Computed values

Calculations on B on Ga's site next to Fe on Ga's site in wurtzite GaN (P63mc) (charge 0, spin 5/2, about C1 symmetry, nucleus: Ga with 4 N at 1.95 to 1.96 Å, 3.24 Å from the atom with the most spin) with r2SCAN on HSE06 geometries yield a ⁶⁹Ga quadrupole coupling constant of -2.29 MHz and an atomic spin population (Voronoi partitioning) of 0.010 electrons.
Calculations on the transition state in the aqueous cleavage of the Ge-Ge bond of GeH(GeH3)(OH)-GeH3 (a cluster model of germanium) by acid hydrolysis with H3O⁺ (3 further explicit waters, etchant at 1 mol/L, direct path with no adduct; at this point: Ge-O forms, Ge-Ge breaks and H transfer) with B3LYP-D4/C-PCM yield a r(Ge–Ge_leaving) of 3.524 angstrom, a magnitude of the unstable-mode frequency of 63 cm⁻¹, an incipient Ge–O bond length of 1.884 angstrom and a forming bond–leaving group bond angle of 159 deg.
With LAK, we obtain for Ti on the Si sublattice in amorphous HfO2/amorphous SiO2 between TiN(001) electrodes with 1.7 excess O per square nanometre (2.8 Å from the electrode's outer plane at interface 2 (with the amorphous SiO2), at a site bonded to 4 O, 8.6×10¹³ per cm²) (remark: one site in one model; not checked against measurements) a formation energy at the electrode's Fermi level (against hcp Ti and Si) of -0.78 eV.
Calculations on the reaction CF3C(O)2CC(CF3)O* → CC(CF3)O* + CF3C(O)O* on Ir(100) with optB88-vdW//rev-vdW-DF2 (remark: not checked against measurements) yield a ΔE of reaction with adsorbates at infinite separation of -0.63 eV.